At the HISS level, 3R-Ta<sub>2</sub>CS<sub>2</sub> shows a calculated E<sub>g</sub> of 0.00 eV.